tetragonal W4TiSi10 (I4/mmm), Al_Si (site 5 of 5), 10% Al doping; MS-B86bl; density of states within about 0.4 eV of the Fermi level 0.273 states/eV per atom
Ca2Pt3PdZn4 (C222), Al substituting for Zn (site 2 of 3), 1 in 12; HSE06; density of states within about 0.4 eV of the Fermi level 0.258 states/eV per atom
monoclinic Sn7Fe2La3 (P2/m), Ba_La (next to 4 Fe and 10 Sn), 1 out of 6; HSE06; density of states within about 0.4 eV of the Fermi level 0.403 states/eV per atom; spin polarisation near the Fermi level -28.39 %; net spin moment of the cell 9.837 μB; largest spin moment on one atom 2.810 μB
tetragonal Sn3ZnRh4Sr2 (P-4m2); OFR2; density of states within about 0.4 eV of the Fermi level 0.485 states/eV per atom
trigonal Ti2Hf3S2Se8 (P3m1), neutral V_Ti (next to 6 Se), 45-atom simulation cell; rVV10; density of states within about 0.4 eV of the Fermi level 0.216 states/eV per atom
monoclinic Nb2Zr3CN4 (Cm), Ti_Nb (next to 3 C and 3 N), 1 out of 6; HSE12s; density of states within about 0.4 eV of the Fermi level 0.295 states/eV per atom
monoclinic Nb8Ta3 (C2/m), neutral Ta_Nb (next to 3 Nb and 5 Ta), 33-atom simulation cell; HSE06; density of states within about 0.4 eV of the Fermi level 1.175 states/eV per atom
cubic IrV6Ge (Pm-3), neutral vanadium-on-germanium antisite defect, 32-atom simulation cell; r²SCAN+SOC; density of states within about 0.4 eV of the Fermi level 0.889 states/eV per atom
Fe3Sn (Fm-3m), Zn substituting for Fe (next to 4 Fe and 4 Sn), 4.17% Zn; PBEsol; density of states within about 0.4 eV of the Fermi level 0.852 states/eV per atom; spin polarisation near the Fermi level -37.10 %; net spin moment of the cell 48.77 μB; largest spin moment on one atom 2.571 μB
Ni2Ge (P63/mmc), Co substituting for Ni (14-fold site), 1 in 24; r2SCAN; density of states within about 0.4 eV of the Fermi level 0.567 states/eV per atom
rhombohedral AlPt6Ba2P (R-3m), neutral Ba_i, 30-atom simulation cell; SOGGA; density of states within about 0.4 eV of the Fermi level 0.350 states/eV per atom
D03 GaFe3, In_Fe (next to 4 Fe and 4 Ga), 1 out of 24; r²SCAN+rVV10; density of states within about 0.4 eV of the Fermi level 0.667 states/eV per atom; spin polarisation near the Fermi level -49.98 %; net spin moment of the cell 57.98 μB; largest spin moment on one atom 2.702 μB
monoclinic W2NbS5Te (Cm), As_S (site 2 of 5), 10% As doping; r2SCAN; density of states within about 0.4 eV of the Fermi level 0.444 states/eV per atom
hexagonal SnYb2 (P63/mmc), neutral Sn_Yb (11-fold site), 36-atom simulation cell; SCAN; density of states within about 0.4 eV of the Fermi level 0.195 states/eV per atom
orthorhombic VWO4 (Pmn21); PBEsol; density of states within about 0.4 eV of the Fermi level 0.463 states/eV per atom; spin polarisation near the Fermi level 34.51 %; largest spin moment on one atom 1.154 μB
rhombohedral Pb2IrLiO6 (R3); N12; density of states within about 0.4 eV of the Fermi level 0.393 states/eV per atom